* isolated Al adatom on clean m-ZrO₂(-111): PBEsol (remark: the same calculation in r2SCAN+rVV10 missed its lab check on barriers) activation energy for adatom hopping along the easiest direction 0.909 eV, E_a for hopping along the second-fastest diffusion direction 1.130 eV
* adsorbed Cr monomer on the p(2×2) buckled-dimer phase of clean Si(100): PBEsol (remark: the same calculation in r2SCAN+rVV10 missed its lab check on barriers; the adatom is metastable, as it's lower once it enters or rearranges the surface; probably depends on the cell's size) activation energy for adatom hopping along the easiest direction 0.621 eV